{"compound": "Nb2TaHf3N6", "space_group": "P3m1", "system": "S atom occupying a N lattice site (site 1 of 6), S doping level: 16.7%", "method": "DFT-LDA", "density of states within about 0.4 eV of the Fermi energy [states/eV per atom]": 0.323}
{"compound": "Cd3Ag2Hg10Te15", "space_group": "P1", "system": "far pair", "method": "GGA-PBEsol", "remark": "doubtful", "pairwise interaction energy ΔE_int (positive = repulsive) [eV]": 0.070}
{"compound": "trigonal elemental selenium", "system": "neutral lattice vacancy, supercell size: 27 atoms, reference: pure elements", "method": "DFT-LDA", "remark": "doubtful: it includes the strain energy of another functional's geometry", "ΔEf [eV]": 1.46}
{"compound": "PdLi2O2", "space_group": "Immm", "system": "(010) slab, t_film = 7.6 Å", "method": "revPBE", "conduction band minimum below the vacuum level [eV]": 2.75}